Calculated properties

AgTl2Pb2 [P4bm], no spin by r2SCAN => density 10.80 g/cm³, cohesive energy 2.47 eV/atom, states at Fermi level 0.488 per eV per atom